Calculated properties

Within HISS, Sn2PbGeSe2Te2 (Pm) (+1.6% biaxial strain in the (001) plane, other dimensions held) is found to have a calculated VBM–CBM gap of 0.8 eV.

Within r2SCAN, trigonal WSi₅C₆ (P3m1) is found to have a near-Fermi-level density of states (DOS, window half-width ≈ 0.4 eV) of 0.163 states/eV per atom.

orthorhombic RbH₂SI (Pmma) was studied in r2SCAN, where its ΔEf equals -0.8 eV per atom.

tetragonal ordered Zr₀.₅Ti₀.₅PdCuIn (P4̄m2) was studied in HSE06, where its calculated VBM–CBM gap equals 0.0 eV.

Within r²SCAN+D3(BJ), orthorhombic STe₂ (Fmmm) is found to have a crystal density of 5.436 g/cm3, an average distance from each atom to its closest neighbor of 2.745 angstrom and a mean distance between the Te site and its first-shell neighbors of 2.745 angstrom.

orthorhombic ordered In₀.₂Al₀.₈Sb (Imm2) was studied in r²SCANh, where its calculated minimum direct energy gap equals 1.842 eV.

Within HSE06, tetragonal magnesium tantalate (P4₂/mnm) (+0.8% [110] uniaxial strain) (remark: without LO-TO splitting) is found to have a highest Γ-point phonon frequency of 898 cm-1.

Within PET-MAD-S 1.6 (machine-learned potential), rhombohedral barium silver fluoride (BaAgF₆) (R3̄m) is found to have a ΔEf of -2.3 eV per atom.